Calculated properties

compound	space group	system	method	result
Mg2CuInS4	I-42m	-	PBEsol+D3(BJ)	calculated band-gap energy 1.05 eV
La2Cu2GeSn	P-6m2	-	r²SCAN	a-axis lattice constant 4.439 Å; unit-cell parameter c 8.313 Å
ZnO (100) surface	Pnma	14.2 Å thick film	HSE06	surface formation energy 0.74 J m-2
HgPbGe4Se4Te2	Cm	-	LDA	calculated band-gap energy 0.00 eV